Calculated properties

## methyl-modified amorphous SiO<sub>2</sub> (SiOCH surrogate, 2.8 Si-CH<sub>3</sub> and 1.4 OH groups/nm²) with O-H* converted to O-WF<sub>5</sub>* by WF<sub>6</sub> through HF elimination, reaction WF5* + H2 → WHF4* + HF, 1.45 nm² cell, gas at 10 Pa
transition-state theory on HSE06-D3(BJ)//r2SCAN+rVV10 results
remark: not checked against measurements; one patch of a glass that a learned potential made; the slab may have a lower form
activation energy of the reaction from the adsorbed state, from the local Arrhenius slope at 250 °C: 1.78 eV
log k (base 10, k in s⁻¹) for the surface reaction from the adsorbed state at 250 °C: -7.8
lg(k<sub>rev</sub>/s⁻¹), T = 250 °C: 8.8
log10 of the reaction probability at 250 °C: -19.9